| Formula | Space group | Case | Functional | Remark | Result |
|---|---|---|---|---|---|
| Mo4SiC2P | P-6m2 | - | PBEsol | - | electronic DOS in a window of about ±0.2 eV centered on the Fermi energy 0.615 states/eV per atom |
| Ru7RhNi2 | P3m1 | - | PBEsol | - | electronic DOS in a window of about ±0.2 eV centered on the Fermi energy 1.004 states/eV per atom |
| W2TiS2Se4 | P3m1 | -2.4% uniaxial strain along [11-20] | rev-vdW-DF2 | - | electronic DOS in a window of about ±0.2 eV centered on the Fermi energy 0.261 states/eV per atom; ΔE vs. the undeformed cell 6.392 meV per atom; uniaxial normal stress (compression negative) -4.217 GPa |
| orthorhombic scandium indium selenide (Sc₄In₃Se) | Cmmm | - | vdW-DF-cx | - | electronic DOS in a window of about ±0.2 eV centered on the Fermi energy 0.689 states/eV per atom |
| W3Mo2N5 | Cm | -1% biaxial strain in the (001) plane | r2SCAN | - | electronic DOS in a window of about ±0.2 eV centered on the Fermi energy 0.509 states/eV per atom; ΔE vs. the undeformed cell 4.327 meV per atom; average in-plane stress (tensile positive) -6.731 GPa |
| tetragonal Al₂TeS | P4/mmm | - | LDA | - | electronic DOS in a window of about ±0.2 eV centered on the Fermi energy 0.354 states/eV per atom; ⟨vF⟩ 8.455 10⁵ m/s |
| SrTaO3 | I4/mcm | +1.5% uniaxial strain along [110], other dimensions held | WC | - | electronic DOS in a window of about ±0.2 eV centered on the Fermi energy 0.244 states/eV per atom |
| tetragonal magnesium indium tin antimonide (MgInSnSb) | P4mm | +1.5% uniaxial strain along [001] | HSE06 | doubtful | electronic DOS in a window of about ±0.2 eV centered on the Fermi energy 0.400 states/eV per atom; ⟨vF⟩ 9.589 10⁵ m/s |
| orthorhombic Ga₂AlN₂Sb | Imm2 | - | PBEsol | - | electronic DOS in a window of about ±0.2 eV centered on the Fermi energy 0.217 states/eV per atom |
| VRuCoSi3 | Pmm2 | - | HSEsol | - | electronic DOS in a window of about ±0.2 eV centered on the Fermi energy 0.285 states/eV per atom |
| cubic Fe₇Al intermetallic | Fm3̄m | on the lattice of Ni7Al | r2SCAN | - | electronic DOS in a window of about ±0.2 eV centered on the Fermi energy 0.639 states/eV per atom; spin polarization ratio near the Fermi energy -49.31 %; elastic constant C11 189.1 GPa; elastic constant C12 304.8 GPa; elastic constant C44 100.5 GPa; largest local magnetic moment (spin contribution) 2.691 μB |
| cubic lead iron bismuth oxide (Pb₂FeBiO₆) | Fm3̄m | - | AM05 | - | electronic DOS in a window of about ±0.2 eV centered on the Fermi energy 0.216 states/eV per atom; spin polarization ratio near the Fermi energy -83.04 %; largest local magnetic moment (spin contribution) 2.353 μB |